With MACE-MPA-0 (machine-learned potential), we obtain for a (100)-oriented tetragonal Ir$_2$TiScLa surface (I-4m2, No. 119) (8.5 Å thick film) a surface energy of 1.23 J/m2.
Calculations on a (001)-oriented baryte-type cesium permanganate surface (7.9 Å thick film) with MACE-MPA-0 (machine-learned potential) yield a surface energy of 0.17 J/m2.
With HSE06, we obtain for a (100)-oriented orthorhombic GaCuZr surface (Pnma, No. 62) (12.9 Å thick film) (remark: doubtful: it includes the strain energy of another functional's geometry) a surface energy of 2.10 J/m2.
Calculations on a (10-11)-oriented rhombohedral In$_3$Au$_3$Sb surface (R-3, No. 148) (13.2 Å thick film) with HSE06 (remark: doubtful: it includes the strain energy of another functional's geometry) yield a surface energy of 0.48 J/m2.